Computed values

CuAsS [Pmn2$_1$] by PBEsol+DMFT => largest long-lived d-shell local moment in the paramagnetic state 0.006 μB, instantaneous d-shell moment (maximum over sites) 0.468 μB, effective mass enhancement 1.006
A15 V$_3$Au by PBEsol => bulk elastic modulus 212 GPa
Pd6Te3Se [R3] by MACE-MPA-0 (machine-learned potential) => E$_f$ -0.37 eV/atom
In$_3$NPAs [P3m1], at p = 2 GPa by r2SCAN => change in cell volume -2.529 %
ZnI2 [P-3m1] by HSE06+D3 => calculated direct band gap 3.350 eV [experimental value: ZnI2 (I41/acd): band gap 4.75 eV]
gamma-TiCu, +3% [100]/[001] shear strain by PET-OMAD-S (machine-learned potential) => lowest optical-branch frequency at the BZ center (negative for an imaginary mode) 170.2 1/cm
Ba$_2$CaSnSeS$_3$ [Pm] by r2SCAN => E$_f$ -1.87 eV/atom
Nb$_3$Co$_4$Cu [I4/mmm], with the lattice vectors of Nb$_3$Ru$_4$Cu by r2SCAN (remark: without LO-TO splitting) => ω$_{max}$(Γ) 202 1/cm
SnSiSSe$_3$ [P3m1] by sX-LDA => calculated direct band gap 1.334 eV
Hf2TiSe3S3 [P1] by r2SCAN+D3(BJ) (remark: without LO-TO splitting) => ω$_{max}$(Γ) 321 1/cm
eta-AuSn$_4$ [Ccce], +1.6% biaxial strain parallel to (001) by r2SCAN => DOS near E$_F$ (about ±0.2 eV) 0.437 states/eV per atom, E(ε) − E(0) 3.912 meV atom⁻¹, average in-plane normal stress (+ tensile, − compressive) 1.353 GPa
Cu3BiS2Te2 [Cmm2] by PBEsol => mean atomic volume 22.2 Å³/atom